Relaxed structures from a DFT study of N on C's site near the interface of SiO2 on the polar faces of 4H-SiC

They can include metastable forms and reference structures, such as a clean host or a free molecule. Learned potentials proposed many of the starting structures, and made any amorphous part.

A periodic cell (C90H8NO63Si120, charge -1), relaxed in HSE06:
282
Lattice="11.0972 0 0 -0.4268 11.089 0 -0.8096 0.6209 25.9901" pbc="T T T"
C 4.053 4.641 0.507
C 3.163 7.632 0.634
C 7.961 1.054 0.741
C 4.931 1.641 0.66
C 0.965 5.306 0.731
C 6.151 6.87 0.708
C 8.271 9.038 0.711
C 10.848 0.121 0.776
C 1.883 2.388 0.769
C 10.012 3.058 0.8
C 7.029 3.898 0.784
C 9.181 6.075 0.81
C 0.18 8.297 0.812
C 5.302 9.825 0.788
C 2.315 10.568 0.769
Si 3.624 2.905 1.244
Si 2.747 5.859 1.181
Si 5.731 5.136 1.3
Si 4.872 8.094 1.34
Si 7.031 10.334 1.282
Si 1.456 0.669 1.393
Si 6.595 2.183 1.362
Si 0.604 3.585 1.397
Si 8.734 4.327 1.399
Si -0.229 6.592 1.445
Si 7.85 7.328 1.357
Si 1.892 8.826 1.354
Si 9.979 9.507 1.388
Si 4.032 11.05 1.373
Si 9.63 1.372 1.51
C 2.748 5.851 3.126
C 6.594 2.159 3.241
C 3.619 2.906 3.165
C 5.725 5.119 3.195
C 7.873 7.327 3.235
C 4.875 8.08 3.219
C 1.904 8.813 3.237
C 7.033 10.32 3.195
C 4.034 11.043 3.246
C 1.467 0.674 3.266
C 9.601 1.394 3.339
C 0.618 3.615 3.268
C 8.734 4.365 3.265
C -0.223 6.579 3.293
C 9.998 9.528 3.264
Si 5.309 3.395 3.847
Si 2.34 4.134 3.827
Si 4.446 6.349 3.828
Si 6.589 8.579 3.842
Si 6.17 0.436 3.868
Si 3.184 1.186 3.863
Si 0.211 1.901 3.929
Si 8.299 2.641 3.895
Si 10.444 4.851 3.897
Si 7.436 5.602 3.858
Si 1.496 7.08 3.858
Si 9.579 7.811 3.894
Si 3.605 9.314 3.873
Si 0.618 10.032 3.889
Si 8.724 10.757 3.908
C 5.314 3.389 5.739
C 2.343 4.135 5.729
C 7.443 5.604 5.742
C 4.453 6.353 5.726
C 1.494 7.082 5.746
C 6.588 8.573 5.735
C 6.171 0.425 5.753
C 3.184 1.18 5.757
C 0.203 1.902 5.796
C 8.3 2.639 5.767
C 10.444 4.857 5.768
C 9.583 7.815 5.769
C 3.607 9.312 5.76
C 0.622 10.036 5.777
C 8.724 10.76 5.782
Si 1.485 0.673 6.412
Si 9.58 1.401 6.39
Si 6.589 2.147 6.377
Si 3.612 2.902 6.384
Si 0.641 3.635 6.382
Si 8.729 4.369 6.375
Si 5.731 5.121 6.36
Si 2.763 5.853 6.387
Si -0.216 6.588 6.373
Si 7.863 7.335 6.368
Si 4.884 8.075 6.38
Si 1.909 8.806 6.399
Si 10.011 9.537 6.407
Si 7.014 10.284 6.403
Si 4.037 11.034 6.394
C 6.589 2.14 8.248
C 0.646 3.633 8.249
C 8.734 4.367 8.244
C 5.729 5.125 8.232
C -0.211 6.593 8.238
C 7.86 7.342 8.235
C 1.486 0.674 8.296
C 9.581 1.397 8.254
C 3.613 2.897 8.268
C 2.76 5.852 8.275
C 4.887 8.076 8.268
C 1.911 8.807 8.283
C 10.014 9.541 8.284
C 7.014 10.288 8.287
C 4.037 11.034 8.28
Si 6.993 3.873 8.836
Si 9.164 6.125 8.827
Si 7.878 0.928 8.918
Si 4.889 1.672 8.924
Si 1.914 2.409 8.925
Si 10.042 3.113 8.85
Si 4.04 4.617 8.91
Si 1.048 5.353 8.906
Si 6.162 6.841 8.901
Si 3.191 7.575 8.933
Si 0.205 8.307 8.915
Si 8.297 9.053 8.909
Si 5.306 9.798 8.933
Si 2.343 10.529 8.933
Si -0.66 11.272 8.913
C 10.054 3.096 10.704
C 6.985 3.868 10.679
C 9.163 6.13 10.666
C 7.884 0.931 10.82
C 4.893 1.682 10.821
C 1.913 2.411 10.823
C 4.049 4.612 10.796
C 1.039 5.34 10.792
C 6.16 6.843 10.788
C 3.196 7.565 10.829
C 0.206 8.299 10.797
C 8.296 9.051 10.795
C 5.301 9.809 10.832
C 2.353 10.529 10.825
C -0.662 11.275 10.797
Si 8.734 4.364 11.09
Si 1.482 0.671 11.405
Si 6.614 2.185 11.438
Si 5.762 5.109 11.412
Si 2.756 5.816 11.429
Si -0.254 6.561 11.403
Si 7.878 7.303 11.393
Si 10.019 9.541 11.4
Si 7.018 10.285 11.438
Si 9.595 1.428 11.456
Si 3.611 2.915 11.487
Si 0.607 3.624 11.455
Si 4.899 8.079 11.501
Si 1.915 8.794 11.465
Si 4.045 11.055 11.469
C 8.733 4.336 12.809
N 4.101 11.242 13.235
C 1.512 0.65 13.254
C 5.792 5.089 13.287
C 2.746 5.752 13.27
C -0.287 6.507 13.287
C 7.906 7.267 13.278
C 1.847 8.755 13.322
C 10.008 9.554 13.262
C 6.994 10.292 13.321
C 9.599 1.442 13.432
C 6.64 2.188 13.366
C 3.592 2.906 13.444
C 0.553 3.599 13.404
C 4.955 8.057 13.391
Si 10.189 4.787 13.832
Si 7.617 5.433 13.784
Si 9.607 7.794 13.833
Si 6.141 0.457 13.907
Si 3.215 1.129 13.899
Si 8.363 2.881 13.863
Si 5.355 3.419 13.947
Si 1.464 6.989 13.931
Si 6.653 8.52 13.941
Si 0.628 10.013 13.876
Si 8.717 10.771 13.921
Si 0.254 1.848 13.991
Si 2.248 4.153 13.998
Si 4.44 6.329 13.979
Si 3.371 8.437 14.383
C 8.717 4.399 15.121
H 1.156 6.991 15.365
O 5.962 0.433 15.521
O 3.026 0.933 15.521
O 9.543 7.933 15.466
O 0.655 10.186 15.522
O 5.516 3.563 15.592
O 2.042 4.436 15.633
O 4.853 6.103 15.583
O 6.99 8.554 15.576
O 8.723 10.506 15.553
O 0.503 1.635 15.652
O 3.276 9.059 15.92
Si 8.484 8.988 16.101
Si 1.6 0.491 16.181
H 8.703 4.434 16.206
Si 5.204 4.847 16.523
Si 6.161 0.695 17.091
H 10.409 1.715 17.065
Si 2.414 5.066 17.079
O 2.416 6.679 17.148
O 7.43 1.677 17.297
Si 3.016 8.177 17.273
O 3.894 4.514 17.42
O 4.87 1.44 17.742
O 6.284 5.207 17.67
O 8.748 8.929 17.673
O 5.969 10.337 17.8
O 1.318 11.426 17.787
O 10.007 1.513 17.92
O 4.468 8.082 17.971
O 1.983 8.961 18.244
Si 8.584 2.1 18.345
O 1.505 4.495 18.298
O 8.678 3.725 18.485
O 8.934 6.445 18.683
Si 5.559 9.029 18.667
Si 8.4 7.963 18.909
O 6.794 8.062 19.048
Si 1.475 10.307 18.972
Si 4.557 2.185 19.146
O 2.996 2.556 19.31
Si 5.878 4.997 19.256
O 5.481 3.449 19.443
Si 8.683 5.031 19.447
Si 1.883 3.663 19.641
H 4.837 5.9 19.736
O 0.049 10.132 19.7
O 8.17 1.415 19.757
O 4.926 9.562 20.044
O 7.228 5.191 20.134
O 0.537 2.952 20.195
O 9.092 8.562 20.228
O 2.532 10.645 20.179
O 4.985 1.14 20.29
O 9.796 4.811 20.593
Si 4.075 10.754 20.689
Si 10.077 9.69 20.818
O 2.414 4.64 20.856
Si 8.649 1.146 21.267
Si -0.518 3.566 21.268
O 9.185 10.934 21.341
O 9.53 2.436 21.717
O 1.049 6.686 21.757
O -0.24 9.007 22.067
O 7.326 0.953 22.202
Si 1.642 5.228 22.158
O 4.501 10.688 22.252
O 0.397 4.204 22.468
Si 0.197 7.629 22.757
Si 5.616 11.538 23.074
O 9.973 6.789 23.218
O 2.524 5.477 23.496
O 5.225 1.58 23.856
O 1.151 7.916 24.04
O 8.828 4.467 24.127
O 4.122 3.707 24.245
O 9.753 2.04 24.335
O 5.061 6.007 24.316
O 3.929 8.199 24.284
O 6.668 8.259 24.3
O 2.367 10.123 24.348
O 6.171 10.667 24.304
O -0.004 11.264 24.35
O 2.627 1.59 24.383
O 8.711 10.383 24.36
Si 9.589 5.881 24.49
Si 3.668 5.18 24.609
Si 4.078 2.213 24.769
Si 5.309 7.525 24.834
Si 2.433 8.57 24.776
Si 7.312 9.683 24.85
Si 1.495 11.332 24.921
Si 9.629 11.638 24.907
Si 8.795 3.128 25.069
O -0.101 5.675 25.309
O 7.446 2.151 25.356
O 8.552 6.771 25.368
H 0.992 3.017 25.666
H 6.249 4.504 25.68
H -0.65 8.874 25.708
H 4.463 10.458 25.686

A periodic cell (C90H8NO63Si120, net moment 1 μB), relaxed in HSE06:
282
Lattice="11.0972 0 0 -0.4268 11.089 0 -0.8096 0.6209 25.9901" pbc="T T T"
C 4.056 4.654 0.503
C 3.165 7.647 0.629
C 7.963 1.069 0.74
C 4.935 1.653 0.656
C 0.968 5.322 0.729
C 6.154 6.884 0.706
C 8.274 9.052 0.712
C 10.851 0.135 0.778
C 1.886 2.403 0.77
C 10.013 3.074 0.8
C 7.032 3.913 0.784
C 9.185 6.091 0.81
C 0.183 8.313 0.812
C 5.304 9.839 0.79
C 2.317 10.584 0.769
Si 3.628 2.919 1.239
Si 2.751 5.874 1.174
Si 5.734 5.151 1.294
Si 4.874 8.108 1.335
Si 7.034 10.349 1.278
Si 1.459 0.684 1.391
Si 6.597 2.198 1.358
Si 0.606 3.601 1.393
Si 8.737 4.343 1.396
Si -0.225 6.608 1.442
Si 7.853 7.343 1.354
Si 1.896 8.842 1.35
Si 9.982 9.522 1.387
Si 4.034 11.065 1.37
Si 9.633 1.387 1.507
C 2.754 5.868 3.125
C 6.598 2.176 3.241
C 3.624 2.923 3.164
C 5.729 5.137 3.195
C 7.878 7.344 3.236
C 4.88 8.097 3.219
C 1.909 8.83 3.236
C 7.037 10.337 3.195
C 4.038 11.06 3.247
C 1.472 0.692 3.267
C 9.606 1.412 3.339
C 0.622 3.633 3.268
C 8.739 4.383 3.266
C -0.218 6.597 3.294
C 10.003 9.545 3.266
Si 5.313 3.413 3.842
Si 2.345 4.152 3.82
Si 4.451 6.367 3.823
Si 6.594 8.597 3.837
Si 6.175 0.454 3.863
Si 3.189 1.204 3.858
Si 0.215 1.92 3.925
Si 8.303 2.659 3.89
Si 10.449 4.87 3.894
Si 7.44 5.62 3.854
Si 1.501 7.097 3.853
Si 9.584 7.828 3.891
Si 3.61 9.332 3.868
Si 0.623 10.05 3.884
Si 8.729 10.774 3.903
C 5.32 3.41 5.739
C 2.349 4.156 5.728
C 7.448 5.623 5.744
C 4.459 6.372 5.727
C 1.5 7.102 5.747
C 6.595 8.593 5.735
C 6.177 0.445 5.753
C 3.191 1.201 5.758
C 0.209 1.923 5.796
C 8.307 2.66 5.766
C 10.45 4.878 5.77
C 9.59 7.834 5.772
C 3.614 9.331 5.76
C 0.628 10.055 5.777
C 8.73 10.78 5.782
Si 1.491 0.694 6.403
Si 9.587 1.422 6.382
Si 6.597 2.168 6.368
Si 3.618 2.925 6.377
Si 0.648 3.657 6.377
Si 8.736 4.39 6.369
Si 5.736 5.141 6.357
Si 2.769 5.873 6.381
Si -0.208 6.607 6.371
Si 7.869 7.355 6.362
Si 4.89 8.095 6.372
Si 1.915 8.826 6.392
Si 10.018 9.557 6.4
Si 7.02 10.304 6.396
Si 4.045 11.054 6.388
C 6.599 2.163 8.243
C 8.743 4.39 8.244
C 5.735 5.147 8.239
C -0.201 6.614 8.246
C 7.869 7.363 8.236
C 1.492 0.697 8.293
C 9.588 1.419 8.252
C 3.62 2.924 8.267
C 0.655 3.658 8.253
C 2.768 5.875 8.277
C 4.894 8.097 8.269
C 1.919 8.828 8.283
C 10.022 9.563 8.283
C 7.021 10.309 8.288
C 4.047 11.056 8.283
Si 10.051 3.135 8.842
Si 7.004 3.894 8.826
Si 9.173 6.148 8.821
Si 7.886 0.949 8.909
Si 4.899 1.7 8.906
Si 1.922 2.431 8.915
Si 4.043 4.643 8.911
Si 1.063 5.376 8.908
Si 6.171 6.866 8.893
Si 3.198 7.596 8.923
Si 0.212 8.332 8.907
Si 8.306 9.076 8.902
Si 5.315 9.815 8.926
Si 2.348 10.552 8.919
Si -0.653 11.295 8.904
C 10.064 3.119 10.701
C 6.999 3.89 10.674
C 9.174 6.154 10.666
C 7.893 0.952 10.818
C 4.905 1.717 10.804
C 1.923 2.436 10.818
C 4.049 4.646 10.815
C 1.061 5.367 10.814
C 6.169 6.87 10.791
C 3.202 7.591 10.829
C 0.215 8.329 10.798
C 8.306 9.075 10.794
C 5.31 9.821 10.841
C 2.357 10.554 10.817
C -0.654 11.301 10.793
Si 8.748 4.387 11.083
Si 1.488 0.699 11.393
Si 9.604 1.451 11.45
Si 6.626 2.207 11.426
Si 0.615 3.644 11.447
Si 5.782 5.128 11.389
Si -0.246 6.589 11.392
Si 7.889 7.328 11.385
Si 10.025 9.569 11.392
Si 7.029 10.307 11.432
Si 4.054 11.092 11.427
Si 3.619 2.938 11.476
Si 2.77 5.867 11.457
Si 4.893 8.09 11.498
Si 1.925 8.82 11.45
C 8.754 4.361 12.805
C 1.521 0.675 13.244
N 4.112 11.298 13.189
C 5.832 5.096 13.272
C -0.286 6.542 13.285
C 7.904 7.293 13.277
C 1.887 8.78 13.326
C 10.02 9.58 13.259
C 6.995 10.303 13.32
C 9.608 1.465 13.432
C 6.655 2.211 13.359
C 3.599 2.948 13.441
C 0.575 3.631 13.394
C 2.782 5.859 13.359
C 4.91 8.042 13.442
Si 10.207 4.807 13.833
Si 7.652 5.456 13.786
Si 9.601 7.83 13.832
Si 6.157 0.484 13.901
Si 3.214 1.168 13.892
Si 8.38 2.904 13.862
Si 5.37 3.428 13.946
Si 4.549 6.282 13.941
Si 1.412 7.054 13.913
Si 0.637 10.044 13.876
Si 8.724 10.792 13.926
Si 0.266 1.875 13.989
Si 2.255 4.195 14.027
Si 6.651 8.538 13.964
Si 3.512 9.063 14.29
C 8.736 4.424 15.122
H 1.222 7.03 15.361
O 5.947 0.448 15.506
O 3.038 0.952 15.514
O 9.549 7.955 15.462
O 0.691 10.203 15.518
O 0.517 1.653 15.645
O 5.533 3.591 15.58
O 1.988 4.411 15.649
O 4.733 6.084 15.573
O 6.995 8.564 15.588
O 8.728 10.518 15.553
O 3.148 8.447 15.773
Si 8.493 9.004 16.115
Si 1.609 0.516 16.187
H 8.72 4.459 16.207
Si 5.145 4.84 16.532
Si 6.141 0.669 17.09
H 10.416 1.75 17.078
Si 2.345 4.93 17.143
O 7.429 1.622 17.294
O 2.291 6.524 17.344
Si 2.949 7.997 17.299
O 3.853 4.419 17.41
O 4.856 1.434 17.724
O 6.216 5.229 17.669
O 8.756 8.929 17.68
O 5.894 10.287 17.764
O 1.328 11.43 17.784
O 10.006 1.507 17.916
O 4.42 8.021 17.957
O 1.966 8.954 18.152
Si 8.575 2.082 18.341
O 1.448 4.27 18.31
O 8.646 3.713 18.439
Si 5.522 8.97 18.644
O 8.938 6.428 18.671
Si 8.392 7.943 18.903
Si 1.477 10.274 18.945
O 6.78 8.019 18.988
Si 4.575 2.138 19.159
Si 5.869 4.971 19.269
O 3.017 2.474 19.394
O 5.491 3.414 19.433
Si 8.688 5.004 19.424
Si 1.862 3.541 19.704
O 0.049 10.09 19.665
O 8.167 1.411 19.755
H 4.821 5.85 19.777
O 4.925 9.483 20.041
O 7.235 5.171 20.116
O 2.549 10.589 20.14
O 9.067 8.553 20.225
O 5.042 1.06 20.252
O 0.533 2.829 20.287
O 9.818 4.753 20.544
Si 4.088 10.694 20.675
Si 10.074 9.675 20.799
O 2.374 4.591 20.86
Si 8.634 1.125 21.267
Si -0.538 3.523 21.297
O 9.196 10.931 21.314
O 9.477 2.428 21.748
O 1.048 6.669 21.753
O -0.233 8.998 22.042
O 7.309 0.907 22.187
Si 1.62 5.206 22.164
O 4.492 10.648 22.242
O 0.362 4.201 22.485
Si 0.205 7.627 22.748
Si 5.598 11.512 23.067
O 9.977 6.797 23.215
O 2.516 5.451 23.493
O 5.203 1.564 23.831
O 1.164 7.925 24.024
O 8.823 4.484 24.129
O 4.155 3.717 24.248
O 9.757 2.058 24.343
O 5.054 6.025 24.308
O 3.935 8.223 24.281
O 6.676 8.266 24.299
O 2.366 10.141 24.345
O 6.158 10.667 24.312
O -0.006 11.275 24.35
O 2.62 1.614 24.386
O 8.706 10.404 24.357
Si 9.591 5.895 24.49
Si 3.672 5.183 24.603
Si 4.081 2.219 24.762
Si 5.311 7.54 24.829
Si 2.437 8.588 24.769
Si 7.313 9.693 24.85
Si 1.493 11.351 24.918
Si 9.628 11.654 24.907
Si 8.792 3.145 25.069
O -0.098 5.688 25.308
O 7.442 2.167 25.354
O 8.56 6.791 25.37
H 0.993 3.032 25.666
H 6.252 4.52 25.68
H -0.647 8.89 25.708
H 4.465 10.473 25.688
